At the SevenNet-0 (machine-learned potential) level, Ag2GeS3 (No. 9) shows a lowest optical phonon frequency at Γ (imaginary shown as negative) of 28.30 1/cm.

According to MACE-MPA-0 (machine-learned potential), MnCuZnAl intermetallic (No. 99) (remark: without LO-TO splitting) has a top zone-centre optical mode of 298 1/cm.

According to LDA, ZrGa3 intermetallic (No. 221) (remark: without LO-TO splitting) has a top zone-centre optical mode of 235 1/cm.

According to LDA, an atomically thin sheet of Ga4TeSe2S (remark: doubtful) has an electron affinity χ of 4.19 eV.

According to GGA-PBEsol, NdFeNi4 intermetallic (No. 187) (at 4 GPa) has a ΔV/V of -2.658 %.

According to GGA-PBEsol, the niobium tungsten silicide NbWSi4 (No. 38) (+2.4% biaxial strain in the (010) plane) (remark: doubtful) has a total energy per atom referenced to zero strain of 14.12 meV atom⁻¹.

According to GGA-PBE, a sheet of MgSn3O4 (remark: doubtful) has an electron affinity χ of 2.66 eV.

According to PET-OMat-S (machine-learned potential), MnGa2Al intermetallic (No. 225) (remark: not the ground state) has a heat of formation of 0.18 eV atom⁻¹.

At the RPBE level, CuAu-ordered Ga0.5Al0.5N (+2% biaxial strain in the (001) plane) shows a theoretical bandgap energy of 2.42 eV.

According to SevenNet-l3i5 (machine-learned potential), AuAlO2 (R-3m) has a C11 of 351.8 GPa, a C12 of 138.0 GPa, a C13 of 83.08 GPa, a C33 of 294.1 GPa and a C44 of -62.25 GPa.

At the LDA level, ordered Ta0.75Nb0.25Ir2 (No. 156) shows a D(E) averaged from about 0.4 eV below to about 0.4 eV above EF of 0.881 states/eV per atom.

At the PET-MAD-S 1.6 (machine-learned potential) level, Al2Sc4InYN8 (No. 8) shows a mean atomic volume of 13.9 Å³/atom.

At the MACE-MPA-0 (machine-learned potential) level, the lead titanium tin oxide Pb2TiSnO6 (No. 107) (+1.5% biaxial strain in the (001) plane) shows a mean atomic volume of 15.1 Å³/atom.

According to PBE0, Al2MgS2Se2 (No. 109) has a theoretical bandgap energy of 3.35 eV.

At the optB88-vdW level, ReTaS2Te2 (No. 156) shows a D(E) averaged from about 0.2 eV below to about 0.2 eV above EF of 0.875 states/eV per atom.

At the GGA-PBEsol level, the cobalt hafnium zirconium silicide Co6HfZr2Si6 (No. 12) (-1.6% biaxial strain in the (001) plane) shows a D(E) averaged from about 0.4 eV below to about 0.4 eV above EF of 0.534 states/eV per atom, a total energy per atom referenced to zero strain of 8.861 meV atom⁻¹ and an avg. in-plane stress (+ = tension) of -6.989 GPa.

In experiments on unstrained WS2 (3R, R3m), the smallest direct gap is 2.06 eV (77 K, A exciton transition energy, exciton binding not added). According to PBE+D3(BJ), 3R-WS2 (-0.8% uniaxial strain along [11-20]) has a theoretical direct band gap of 1.972 eV.

According to MACE-MPA-0 (machine-learned potential), RbGeBrI2 (No. 8) has a heat of formation of -1.05 eV atom⁻¹.

At the GGA-PBEsol level, ordered Sn0.5Si0.5O2 (No. 3) (remark: without LO-TO splitting) shows a top zone-centre optical mode of 1045 1/cm.

At the TPSS level, MnPtPdNi intermetallic (No. 47) shows a total magnetic moment per atom of 1.20 μB/atom.

At the GGA-PBE level, ordered Ta1.5Nb0.5O5 (No. 6) (-3.6% biaxial strain in the (010) plane, other dimensions held) shows a total energy per atom referenced to zero strain of 57.31 meV atom⁻¹ and an avg. in-plane stress (+ = tension) of -13.54 GPa.

According to LDA, ordered PtGe0.5Si0.5 (No. 31) (remark: doubtful: it includes the strain energy of another functional's geometry) has a heat of formation of -0.58 eV atom⁻¹.

At the MACE-MPA-0 (machine-learned potential) level, FePtNi6 intermetallic (No. 225) shows an isotropic shear modulus μ (Hill approximation) of 95.11 GPa, a VRH Young's modulus of 248.8 GPa, a C11 of 293.5 GPa, a C12 of 176.6 GPa, a C44 of 131.8 GPa and a Poisson's ratio (Hill) of 0.308.

According to HSEsol, ordered Zr0.75Ti0.25O2 (No. 38) (at 8 GPa) has a theoretical direct band gap of 4.464 eV.